Simulation summary

Crystal; Space group; Case; Theory; Electron affinity [eV]
Sc2Te3; R-3c; (0001) surface, 9.9 Å film; HISS; 4.65